Calculated properties

r2SCAN+U predicts that triclinic VPdF6 (space group P-1, No. 2) (T/K = 600) has a heat-carrier mean free path (median) of 11 nm, a κ-weighted median phonon speed of 2.9 km s⁻¹ and a median τph (heat carriers) of 3.7 ps.

PBEsol+SOC gives tetragonal Pt5Pd2Zr (space group I4/mmm, No. 139) a Drude plasma frequency of 3.1 eV, a r.m.s. band velocity at the Fermi level of 0.23 ×10⁶ m/s, an Allen–Dynes logarithmically averaged phonon energy of 13 meV, a ħω̄_2 of 15 meV, an EPC constant λ × second moment of the phonon energy ⟨ω²⟩ of 67 meV² and a phonon energy at 50% of the integrated e-ph coupling strength λ of 14 meV.